{"formula": "rhombohedral manganese hexafluorotitanate (MnTiF6)", "sg": "R-3", "xc": "DFT-r2SCAN", "atomic volume [Å³/atom]": 13.8}
{"formula": "orthorhombic intermetallic LuPaPt2", "sg": "Pmc21", "xc": "DFT-r2SCAN", "atomic volume [Å³/atom]": 21.4}